Calculated properties

r2SCAN predicts that the (100) face of tetragonal GaThSi in #119 (6.2 Å film) has a surface energy γ of 1.26 J m-2.
SevenNet-0 (machine-learned potential) predicts that the (100) surface of AgCuIn4 in I422 (10.3 Å film) has a surface energy γ of 0.39 J m-2.
PET-MAD-S 1.6 (machine-learned potential) predicts that the (001) face of K2NiF4-type AgCs2F4 in #139 (14.8 Å film) has a surface energy γ of 0.14 J m-2.
r2SCAN gives the (110) surface of RuIrCo3 in I4mm (5.5 Å film) (remark: doubtful: it includes the strain energy of another functional's geometry) a surface energy γ of 2.71 J m-2.
MEAM (force field) predicts that the (110) face of alpha-calcium (5.9 Å film) has a surface energy γ of 0.46 J m-2.
MEAM (force field) predicts that the (110) face of face-centered cubic iridium (6.8 Å film) has a surface energy γ of 3.06 J m-2.
PW91 predicts that the (110) face of ferrite (iron) (8.0 Å film) has a surface energy γ of 2.48 J m-2. As measured, Fe (bcc, Im-3m) has a mean surface energy of 2.1 J/m².
PBEsol predicts that the (11-20) face of rhombohedral FePt (iron platinum) in #166 (6.7 Å film) has a surface energy γ of 2.31 J m-2.